Q: What does PET-MAD-S 1.6 (machine-learned potential) give for La₃Au₃AsP₂H₃ (space group R3, rhombohedral)?
A: The energy of formation is -0.9 eV per atom.

Task: estimate the MACE-MPA-0 (machine-learned potential) result for ZrW2TaC4 (space group C2/m).
Answer: energy of formation -0.3 eV per atom